Compound	Symmetry	System	Theory	Remark	Result
rhombohedral InGaPSb	R3m	V_In× defect, periodic cell with 28 atoms	r²SCAN+SOC	-	density of states within about 0.4 eV of the Fermi energy 0.198 states/eV per atom
orthorhombic Ca2GaSn	Amm2	-	PBEsol	-	density of states within about 0.4 eV of the Fermi energy 0.395 states/eV per atom
rhombohedral Ti2CN	R-3m	V_N× defect, periodic cell with 28 atoms	PBE	-	density of states within about 0.4 eV of the Fermi energy 0.294 states/eV per atom
trigonal Ni2Cu	P-3m1	Ni_Cu× defect, periodic cell with 27 atoms	PBE	-	density of states within about 0.4 eV of the Fermi energy 1.261 states/eV per atom; DOS spin polarization near EF -59.28 %; M_tot per cell 10.17 μ_B; highest spin magnetic moment among all atomic sites 0.600 μ_B
L12 Pd3Au	-	-	r²SCAN	doubtful	density of states within about 0.4 eV of the Fermi energy 1.084 states/eV per atom
orthorhombic MnCoP	Pnma	-	r²SCAN	-	density of states within about 0.4 eV of the Fermi energy 0.333 states/eV per atom; DOS spin polarization near EF -24.69 %; highest spin magnetic moment among all atomic sites 3.138 μ_B
Ga3PAsSb	P3m1	neutral Li interstitial, 24-atom cell	LDA	-	density of states within about 0.4 eV of the Fermi energy 0.150 states/eV per atom
orthorhombic YNi2Rh3	Cmmm	-	PBEsol	-	density of states within about 0.4 eV of the Fermi energy 1.332 states/eV per atom
hexagonal Nb3AlC2	P6_3/mmc	Ga_Al defect, with 25% gallium	PBE	-	density of states within about 0.4 eV of the Fermi energy 0.310 states/eV per atom
tetragonal Ta2Ga3Ag3	P-4m2	-	LDA	-	density of states within about 0.4 eV of the Fermi energy 0.735 states/eV per atom
hexagonal WTiS2Te2	P-6m2	Cl_Te defect, with 12.5% chlorine	PBE+D3(BJ)	-	density of states within about 0.4 eV of the Fermi energy 0.468 states/eV per atom; DOS spin polarization near EF 2.98 %; M_tot per cell 1.01 μ_B; highest spin magnetic moment among all atomic sites 0.162 μ_B
fcc copper	-	N_i× defect, periodic cell with 27 atoms	AM05	-	density of states within about 0.4 eV of the Fermi energy 0.308 states/eV per atom
SnGeSi4	Cm	In substituting for Si (site 3 of 8), 1 in 24	LDA	doubtful	density of states within about 0.4 eV of the Fermi energy 0.107 states/eV per atom
Sb2Ga2YN5	I-4m2	-	PBE	-	density of states within about 0.4 eV of the Fermi energy 0.322 states/eV per atom
WMoO2S2	P-6m2	Sb substituting for Mo, under -1% of biaxial strain in the (0001) plane (on the ordered crystal's own axes), 1 in 4	r²SCAN	-	density of states within about 0.4 eV of the Fermi energy 0.271 states/eV per atom
trigonal WAlN2	P3m1	Co_Al defect, with 25% cobalt	PBE	-	density of states within about 0.4 eV of the Fermi energy 0.494 states/eV per atom